Computed values

Crystal & System & Functional & Remark & Algebraically smallest eigenvalue of P$_{ij}$, the elastic dipole tensor, in the +2 charge state with E$_{F}$ at the valence-band edge (positive if the crystal expands) [eV] & Middle of the three eigenvalues of the elastic dipole P, charge state q = +2, Fermi level pinned at the VBM, P > 0 for expansion [eV] & Largest elastic dipole eigenvalue at charge +2, Fermi energy at the valence-band maximum (positive if the lattice expands) [eV] \\
\hline
4H-SiC & defect pair of Cl replacing C and Ga replacing Si, ground-state configuration in each charge state & DD-r2SCAN & not checked against measurements & 13.5 & 21.0 & 24.1 \\